| Crystal | Space group | System | Method | Remark | Net spin moment of the cell [μB] | Largest spin moment on one atom [μB] |
|---|---|---|---|---|---|---|
| Al$_2$Pu | Fd$\bar{3}$m | neutral aluminum antisite on the plutonium site (AlPu), simulation box of 24 atoms | TM | doubtful: the moment doesn't fit the electron count, so bands are partly filled on this k-mesh | 36.84 | 5.111 |